Computed values

- Nb$_{2}$V$_{5}$Mo$_{4}$ (No. 2): r2SCAN field gradient Vzz (Nb) -3.88 ×10²¹ V/m², field gradient's asymmetry (Nb) 0.74, quadrupole coupling size (Nb) 30.0 MHz, highest NQR line (Nb) 4.77 MHz